Calculated properties

low-cristobalite SiO$_{2}$(101) surface with 4.9 Cl per 100 Å², etch step (*O)3SiCl + HF(g) → (*O)3SiF + HCl(g) (HF replacing Cl), 1.63 nm² cell by rev-vdW-DF2//r²SCAN+rVV10 (remark: not checked against measurements) -> adsorption energy before reaction (negative if bound) -0.21 eV, reaction energy (from the separated reactants to the separated products) -0.47 eV, reaction energy (from the separated reactants to the adsorbed products, before desorption) -0.66 eV, desorption energy of the gaseous product 0.18 eV
amorphous InGaZnO_x (In/Ga/Zn molar ratio 2/2/1), Zn atom (bonded to 4 O; 3.65 Å from the defect) at interstitial H (charge -1; as H on metal; nearest metals Zn at 1.6 Å, In at 2.1 Å, Ga at 2.7 Å, In at 2.8 Å and In at 3.3 Å) by r2SCAN meta-GGA (remark: such values missed their lab check; a learned potential made the glass; usually not the lowest form at this charge; includes a lasting rearrangement of the glass) -> quadrupole coupling C_Q of ⁶⁷Zn -16.0 MHz, field-gradient asymmetry η 0.36
vacancy-compensated Mn-doped Pca2₁ Hf$_{0.5}$Zr$_{0.5}$O$_{2}$, Mn on 6.25% of cation sites and vacancies on 3.12% of O sites, stress-free, one quasi-random Hf15Zr15Mn2O62 cell, single domain, axis 1 the long one and 3 along the polarization as counted from fluorite by HSE06 hybrid DFT (remark: not checked against measurements) -> piezoelectric constant d33 -0.9 pm/V, piezoelectric constant d31 -3.4 pm/V, piezoelectric constant d32 -2.4 pm/V, piezoelectric constant d15 -3.3 pm/V, piezoelectric constant d24 6.1 pm/V, piezoelectric constant d33,f of a clamped film (along c) -2.55 pm/V
bare Cu(111), reaction AlMe2(OiPr) → AlMe2* + OiPr* (AlMe2(OiPr) = isopropoxodimethylaluminium), 0.88 nm² cell by RPBE//r²SCAN+rVV10 (remark: r2SCAN+rVV10 missed its lab check on barriers) -> activation barrier (from the adsorbed state) 0.95 eV, transition-state energy (relative to the separated reactants) 1.31 eV
amorphous InGaZnO_x (In/Ga/Zn molar ratio 2/1/1), O atom (bonded to 3 Ga; 3.35 Å from the defect) at an O vacancy (charge 0; the missing O was bonded to 2 In, 1 Ga and 1 Zn; nearest metals Ga at 1.7 Å, In at 2.0 Å, In at 2.2 Å, Zn at 2.2 Å and Zn at 3.1 Å) by r2SCAN meta-GGA (remark: such values missed their lab check; a learned potential made the glass; it may ionize in a larger cell) -> quadrupole coupling C_Q of ¹⁷O 4.36 MHz, field-gradient asymmetry η 0.73
aqueous cleavage of the Si-O bond of SiF3-OSO2OH (a cluster model of SiO2 in sulfuric acid) by HF2⁻, 3 further explicit waters, etchant at 1 mol/L, associative path by ωB97M-V/SMD//B3LYP-D4 (remark: this method missed its lab check; no saddle was found, so a constrained structure stands in for it) -> Gibbs energy of the first transition state relative to the separated reactants (Si-F forms, 25 °C) -57.6 kJ/mol
a-HfO$_{2}$ (6.7 OH/nm²), reaction O-H* + Hf(NMe2)4 → O-Hf(NMe2)3* + HNMe2 (Hf(NMe2)4 = tetrakis(dimethylamido)hafnium) at a full inhibitor layer of pyrrole (bound by pyrrole + OH* → C4H4N* + H2O; 3.3 per nm²), 1.19 nm² cell by r²SCAN+rVV10 (remark: not checked against measurements; an unconfirmed saddle; one patch of a glass that a learned potential made) -> transition-state energy (relative to the separated reactants) -0.15 eV, activation barrier (from the adsorbed state) 0.83 eV, shift of the transition-state energy by the inhibitor (inhibited less uninhibited surface, each at its best site) 1.90 eV
the gas-phase dissociative electron attachment e⁻ + C5Me5 → C10H14 (SMILES C=C1C(C)=C(C)C(C)=C1C) + H⁻, parent molecule: pentamethylcyclopentadienyl radical by PBE0-D3(BJ)//ωB97X-D3(BJ) (remark: not checked against measurements) -> thermochemical threshold energy at 0 K 1.68 eV